crystal & space group & theory & result \\
\hline
CsZnP$_{3}$O$_{9}$ & R3 & r2SCAN & effective hole mass parallel to the ab plane 5.8 m_e; hole effective mass along [001] 12 m_e \\
CsRb2Ga9 & I-4m2 & r2SCAN & effective hole mass parallel to the ab plane 0.17 m_e; hole effective mass along [001] 1.0 m_e \\
CsCaCuF$_{6}$ & Imma & r2SCAN & hole effective mass along [001] 7.7 m_e; b-axis hole effective mass 12 m_e \\
Ca$_{2}$ZnO$_{3}$ & Immm & r2SCAN & b-axis hole effective mass 0.90 m_e; hole eff. mass (a direction) 2.2 m_e; hole effective mass along [001] 5.2 m_e \\
PtBr3 & R-3 & r2SCAN+rVV10 & effective hole mass parallel to the ab plane 19 m_e; hole effective mass along [001] 6.4 m_e \\
Cu$_{2}$C$_{3}$N$_{3}$H$_{5}$I$_{2}$ & P$\bar{1}$ & r2SCAN+rVV10 & valence-band hole effective mass at an angle of 2° to a 1.5 m_e; hole mass m$_{h}$ at 18° off the b-axis 8.5 m_e \\
dashkovaite (magnesium formate dihydrate) & - & r2SCAN+rVV10 & b-axis hole effective mass 2.9 m_e; valence-band hole effective mass at an angle of 15° to a 34 m_e; effective mass of holes at 15° to the ab-plane normal 42 m_e \\
PbBiO2(NO3) & Cm & r2SCAN+rVV10 & b-axis hole effective mass 0.85 m_e; hole eff. mass (a direction) 4.1 m_e; hole effective mass along [001] 4.5 m_e \\